Calculations on the etch step (*Ge)(*GeH)(*Si)Si(OH) + HCl(g) → (*Ge)(*Si)SiCl(OH) + *GeH2 (HCl breaking the Si-Ge dimer bond) on Si0.5Ge0.5(100), with OH on each dimer's Si and H on its Ge, on alternate sides of the row (at the Si that starts bonded to O at 1.66, Si at 2.36, Ge at 2.40 and Ge at 2.46 Å, whose 2.46 Å bond breaks, 1.22 nm² cell) with HSE06-D3(BJ)//r²SCAN+rVV10 (remark: its k-points omit Γ, so the gap may be too wide; one random arrangement of the alloy) yield a theoretical initial thin-slab band gap including surface states of 1.89 eV, an energy of the highest occupied state of the initial slab, referenced to vacuum of -4.99 eV, an energy of the lowest unoccupied state of the initial slab, referenced to vacuum of -3.10 eV, a theoretical post-step slab gap (thin slab, incl. surface states, free of gaseous products) of 1.97 eV, a position of the slab's highest occupied electronic level after the step and loss of any gaseous product (vacuum level set to zero) of -5.11 eV and a lowest unoccupied energy level of the slab relative to vacuum after the reaction step and removal of any gaseous product of -3.14 eV. Calculations on the etch step (*Si)2SiI2 → the surface without it + SiI2(g) (SiI2 leaving; once the site has reacted with 1 HI) on Si(100)-(2×1), with one H on each dimer atom (1.18 nm² cell) with HSE06-D3(BJ)//r²SCAN+rVV10 (remark: its k-points omit Γ, so the gap may be too wide) yield a theoretical initial thin-slab band gap including surface states of 2.17 eV, an energy of the highest occupied state of the initial slab, referenced to vacuum of -5.59 eV, an energy of the lowest unoccupied state of the initial slab, referenced to vacuum of -3.43 eV, a theoretical post-step slab gap (thin slab, incl. surface states, free of gaseous products) of 1.39 eV, a position of the slab's highest occupied electronic level after the step and loss of any gaseous product (vacuum level set to zero) of -5.59 eV and a lowest unoccupied energy level of the slab relative to vacuum after the reaction step and removal of any gaseous product of -4.20 eV. With HSE06-D3(BJ)//r²SCAN+rVV10, we obtain for the etch step (*O)SiF3 + ClF3(g) → *OClF2 + SiF4(g) (ClF3 breaking the last Si-O back bond; once the site has reacted with 2 HF) on F/α-cristobalite SiO2(101) at a coverage of 4.9 nm⁻² (simulation box with 1.63 nm² in-plane area) a theoretical initial thin-slab band gap including surface states of 8.10 eV, an energy of the highest occupied state of the initial slab, referenced to vacuum of -10.12 eV and an energy of the lowest unoccupied state of the initial slab, referenced to vacuum of -2.02 eV. With HSE06-D3(BJ)//r²SCAN+rVV10, we obtain for a neutral N atom on Si's site in H-terminated Si(001)-(2×1) under −3.0% biaxial strain (simulation box cross-sectional area: 2.22 nm2) (remark: includes a rearrangement of the surface; its k-points omit Γ, so the gap may be too wide; the dopant has lost some of that site's bonds) a theoretical surface-state-inclusive gap of the thin slab with nitrogen in the second atomic layer of 1.07 eV, a slab HOMO level with N in the first subsurface atomic layer, relative to vacuum of -4.64 eV and a LUMO of the slab with N in the second atomic layer vs. vacuum of -3.57 eV. Calculations on the reaction O-H* + O-Ta(NMe2)4* → (O)2Ta(NMe2)3* + HNMe2 (later ligand exchange; following O-H* + Ta(NMe2)5 → O-Ta(NMe2)4* + HNMe2; the grafted Ta is bonded to one O of the surface) on hydroxylated α-Al2O3(0001) with 15.3 bridging OH per nm² (simulation box cross-sectional area: 1.37 nm2) with HSE06-D3(BJ)//r²SCAN+rVV10 yield a theoretical band gap of the thin slab before the reaction step (surface states included) of 4.08 eV, an energy of the slab's highest occupied state with respect to vacuum prior to reaction of -4.94 eV, an E_LUMO of the slab vs. vacuum (before the step) of -0.86 eV, a theoretical E_LUMO − E_HOMO of the thin slab in the TS configuration (surface states counted) of 3.87 eV, a theoretical gap between the highest occupied and lowest unoccupied levels of the reacted thin slab (surface states included, any gaseous product removed) of 4.34 eV and an ε_HOMO of the product slab relative to the vacuum level after removal of any volatile product of -5.22 eV. Calculations on the etch step *Y + *OH + HBr(g) → *Y-Br + H2O(g) (HBr turning OH into H2O; once the site has reacted with 1 HBr) on bare (111)-oriented bixbyite Y2O3 surface (simulation box with 1.94 nm² in-plane area) with HSE06-D3(BJ)//r²SCAN+rVV10 yield a theoretical initial thin-slab band gap including surface states of 4.38 eV, an energy of the highest occupied state of the initial slab, referenced to vacuum of -6.49 eV, an energy of the lowest unoccupied state of the initial slab, referenced to vacuum of -2.11 eV, a theoretical thin-slab energy gap at the reaction saddle point, taking surface states into account of 4.39 eV, a theoretical post-step slab gap (thin slab, incl. surface states, free of gaseous products) of 4.38 eV and a position of the slab's highest occupied electronic level after the step and loss of any gaseous product (vacuum level set to zero) of -6.77 eV. Calculations on the etch step (*N)(*O)2Si(OH) + H2O(g) → (*N)(*O)Si(OH)2 + *OH (H2O breaking the Si-O back bond, with a neighbouring group of the surface as the proton's relay) on amorphous Si2N2O with 1.7 NH2, 3.4 OH and 3.4 NH per nm² (at the Si that starts bonded to O at 1.62, O at 1.63, O at 1.63 and N at 1.71 Å, whose 1.63 Å bond breaks, 1.18 nm² cell) with r²SCAN+rVV10 (remark: its edge-sharing tetrahedra may be unusually reactive; one patch of a glass that a learned potential made; one site of one small amorphous model; the surface is metastable, as it has a lower form) yield a theoretical electronic band gap of the product-adsorbed thin slab, with surface states included of 4.38 eV. With HSE06-D3(BJ)//r²SCAN+rVV10, we obtain for the reaction N-Zr(NMe2)3* + N2H4 → N-Zr(NMe2)2(NHNH2)* + HNMe2 (co-reactant's ligand exchange; following N-H* + Zr(NMe2)4 → N-Zr(NMe2)3* + HNMe2; the grafted Zr is bonded to one NH and one NH2 of the surface) on β-Si3N4(0001) with NH2 at 6.0 × 10¹⁴ cm⁻² and NH at 6.0 × 10¹⁴ cm⁻² (simulation box cross-sectional area: 1.50 nm2) a theoretical band gap of the thin slab before the reaction step (surface states included) of 3.81 eV, an energy of the slab's highest occupied state with respect to vacuum prior to reaction of -4.87 eV, an E_LUMO of the slab vs. vacuum (before the step) of -1.07 eV, a theoretical E_LUMO − E_HOMO of the thin slab in the TS configuration (surface states counted) of 3.87 eV, a theoretical gap between the highest occupied and lowest unoccupied levels of the reacted thin slab (surface states included, any gaseous product removed) of 3.74 eV and an ε_HOMO of the product slab relative to the vacuum level after removal of any volatile product of -4.79 eV. Calculations on the etch step *Al + *NH2 + HCl(g) → *Al-Cl + NH3(g) (HCl turning NH2 into NH3; once the site has reacted with 1 HCl) on AlN(10-10) facet whose top Al atoms each carry one NH2 and whose top N atoms each carry one H (simulation box with 0.93 nm² in-plane area) with HSE06-D3(BJ)//r²SCAN+rVV10 (remark: includes the relief of any strain from the step before) yield a theoretical post-step slab gap (thin slab, incl. surface states, free of gaseous products) of 4.51 eV, a position of the slab's highest occupied electronic level after the step and loss of any gaseous product (vacuum level set to zero) of -6.24 eV and a lowest unoccupied energy level of the slab relative to vacuum after the reaction step and removal of any gaseous product of -1.74 eV. With HSE06-D3(BJ)//r²SCAN+rVV10, we obtain for the etch step *Mg + *OH + HCl(g) + H2O(g) → *Mg-Cl + H2O(g) + H2O(g) (HCl turning OH into H2O, with H2O as the proton's relay) on hydroxylated MgO(111), with 13.1 bridging OH per nm² (0.91 nm² cell) (remark: the saddle covers only a later part of the step; the saddle may be that of another motion) a theoretical thin-slab energy gap at the reaction saddle point, taking surface states into account of 3.81 eV. Calculations on the etch step NF3(g) → F (on 1 C) + NF2 (near the surface, with no covalent bond to it) (NF3 breaking its N-F bond) on clean C(100)-(2×1) diamond with symmetric dimers (simulation box with 1.01 nm² in-plane area) with HSE06-D3(BJ)//r²SCAN+rVV10 (remark: a structure isn't fully relaxed; its k-points omit Γ, so the gap may be too wide; r2SCAN+rVV10's magnetism here may be an artefact) yield a theoretical electronic band gap of the product-adsorbed thin slab, with surface states included of 2.57 eV.